Simulation summary

Within LC-ωPBE-D3(BJ)/SMD//B3LYP-D4, the aqueous oxidation of the Si-Si bond of SiH(OH)-SiH2 in the ring SiH(OH)(SiH2)3 (a cluster model of amorphous silicon) by H2O2 (+3 explicit H2O, 1 M etchant, 1-step oxidation, alternative to the lowest route found) (remark: this method missed its lab check) is found to have an activation free energy at 25 °C (largest rise from the reactants or any earlier minimum) of 95.8 kJ/mol. Ti-O bond scission in TiF₃-OSi(OH)₃ (Ti silicate cluster model) by aqueous HF in the presence of H₃O⁺ (microsolvated by 3 additional H2O, c(preassociated etchant) = 1 mol/L, entering ligand first adds to the metal center) was studied in ωB97M-V/C-PCM//B3LYP-D4 (remark: this method missed its lab check; the metal has fewer neighbors than in many solids, so may react far more easily than its film; the metal may hold too few waters; ωB97M-V's barriers on metals are below measured ones; forms with a further bridge, which can be much lower, were left out), where its activation free energy at 25 °C (largest rise from the reactants or any earlier minimum) equals 38.5 kJ/mol and its decadic logarithm of the Eyring–Polanyi rate per bond in s⁻¹ at 25 °C with the pre-formed etchant complex at 1 mol dm⁻³ equals 6.0. Within PBE0-D3(BJ)/SMD//B3LYP-D4, HF-induced splitting of Y(OH)F(H₂O)-OY(OH)₂(H₂O) (Y₂O₃ model cluster) at its Y–O bond with H₃O⁺ as co-reactant under aqueous conditions (alternative to the lowest reaction path found, bond from metal to entering group formed first, 3 extra explicit waters, c(etchant) = 1 mol/L, etchant fragments already together) (remark: this method missed its lab check; the metal has fewer neighbors than in many solids, so may react far more easily than its film; the metal may hold too few waters; ωB97M-V's barriers on metals are below measured ones; forms with a further bridge, which can be much lower, were left out) is found to have an activation free energy at 25 °C (largest rise from the reactants or any earlier minimum) of 52.6 kJ/mol. Within r²SCAN-D4/SMD//B3LYP-D4, HF-induced splitting of Sc(OH)F(H₂O)-OSc(OH)₂(H₂O) (Sc₂O₃ model cluster) at its Sc–O bond with H₃O⁺ as co-reactant under aqueous conditions (alternative to the lowest reaction path found, bond from metal to entering group formed first, 3 extra explicit waters, c(etchant) = 1 mol/L, etchant fragments already together) (remark: this method missed its lab check; the metal has fewer neighbors than in many solids, so may react far more easily than its film; the metal may hold too few waters; ωB97M-V's barriers on metals are below measured ones; forms with a further bridge, which can be much lower, were left out) is found to have an activation free energy at 25 °C (largest rise from the reactants or any earlier minimum) of 49.6 kJ/mol. Within PBE0-D3(BJ)/SMD//B3LYP-D4, the wet-etch step in which aqueous HF₂⁻ breaks the Si-H bond in silicon native oxide (modeled as the cluster Si(OSiH₃)(SiH₃)₂-H) (3 additional explicit water molecules, 1 M etchant, associative mechanism) (remark: this method missed its lab check) is found to have an activation free energy at 25 °C (largest rise from the reactants or any earlier minimum) of 67.7 kJ/mol and a log₁₀(k_TST/s⁻¹) per bond (25 °C, [etchant] = 1 M) of 0.9. Within PBE0-D3(BJ)/SMD//B3LYP-D4, the oxidation of the Si–Ge bond in SiGe (modeled by the cluster Si(GeH₃)₃-GeH₃) by H₂O₂ combined with HF in aqueous solution (+3 explicit H2O, [preassociated etchant] = 1 M, one-step oxidation) (remark: this method missed its lab check; ωB97M-V's barriers for Ge and SiGe are far above those from measured etch rates) is found to have an activation free energy at 25 °C (largest rise from the reactants or any earlier minimum) of 134.5 kJ/mol and a decadic logarithm of the Eyring–Polanyi rate per bond in s⁻¹ at 25 °C with the pre-formed etchant complex at 1 mol dm⁻³ of -10.8. Within r²SCAN-D4/SMD//B3LYP-D4, Si-O bond breaking by OH⁻(aq) in SiO₂ modeled as a Si(OH)₃-OSi(OH)₂F cluster (3 additional explicit water molecules, 1 M etchant, associative mechanism) (remark: this method missed its lab check) is found to have an activation free energy at 25 °C (largest rise from the reactants or any earlier minimum) of 59.5 kJ/mol and a log₁₀(k_TST/s⁻¹) per bond (25 °C, [etchant] = 1 M) of 2.4. oxidation of Si(SiH₃)(OH)₂-H at its Si-H bond by H₂O₂ with F⁻ ions in aqueous solution (cluster model of Si) (3 additional explicit waters, 1 M preassociated etchant, alternative (not the lowest) path, multistep oxidation) was studied in ωB97M-V/SMD//B3LYP-D4 (remark: this method missed its lab check; probably too high, as this functional overestimates saddles with a long O-O bond), where its activation free energy at 25 °C (largest rise from the reactants or any earlier minimum) equals 109.2 kJ/mol.